Calculations on GaCo2CrC (P4/mmm, no. 123) with DFT-HSE06 yield a theoretical Eg of 0.0 eV.

With DFT-HSE06, we obtain for SnHfZn2O6 (R3, no. 146) (remark: doubtful) a hole effective mass (harmonic mean over directions) of 1.992 m0.